Simulation summary

c-boron phosphide, Mn_i | r²SCAN with HSE06 band edges (remark: a lower state may be missing; a further charge may be stable; a charge may not be stable) | highest stable charge state 2 e
sphalerite (zinc sulfide), F_i | HSE06 (remark: a lower state may be missing; this method missed its lab check) | highest stable charge state 1 e | lowest stable charge state -1 e
2H-molybdenum diselenide, Cu_Mo | r²SCAN+rVV10 with HSE06 band edges (remark: a charge may not be stable; this method missed its lab check) | highest stable charge state 1 e
ordered In0.75Al0.25As (space group P-43m, #215), Pt_Al, ordered phase of the alloy | r²SCAN+rVV10 with HSE06 band edges (remark: a charge may not be stable) | highest stable charge state 2 e
alpha-gallium oxide, Be_Ga | r²SCAN with HSE06 band edges (remark: the carriers may be the host's own; a charge may not be stable; a further charge may be stable; this method missed its lab check) | highest stable charge state 3 e
InAlP2 (space group P-4m2), As on Al's site | HSE06 | highest stable charge state 2 e | lowest stable charge state -1 e
gallium antimonide, Pb_Ga | HSE06 (remark: this method missed its lab check) | highest stable charge state 1 e | lowest stable charge state 0.00 e
ordered Ga0.875Al0.125As (space group F-43m, #216), Sn_As, ordered alloy, 16e site, 4 Ga neighbours at a mean 2.46 Å | DD-RSH-CAM (remark: a further charge may be stable; this method missed its lab check) | highest stable charge state 0.00 e | lowest stable charge state -1 e
ordered Mg0.75Cd0.25Te (space group P-43m, #215), Y_Mg, ordered phase of the alloy | HSE06 (remark: the carriers may be the host's own; this method missed its lab check) | highest stable charge state 1 e
ordered AlSb0.5As0.5 (space group P-4m2, #115), Ge_Sb, ordered phase of the alloy | DD-RSH-CAM (remark: this method missed its lab check) | highest stable charge state 0.00 e | lowest stable charge state -1 e
ferroelectric orthorhombic hafnium oxide, C_Hf | r²SCAN with HSE06 band edges (remark: a further charge may be stable) | highest stable charge state 3 e
wurtzite CdS (space group P63mc), Au on Cd's site | DD-RSH-CAM (remark: a lower state may be missing; a further charge may be stable; this method missed its lab check) | highest stable charge state 2 e | lowest stable charge state -1 e